With r²SCAN, we obtain for a free-standing 0.92 nm diameter [100] nanowire of Ru2Al3 (I4/mmm) (15 atoms per repeat, as Al9Ru6) an average bond length change upon relaxation from the ideal cut of -1.0 % and a maximum transverse internuclear separation d_max in the wire of 8.2 Å.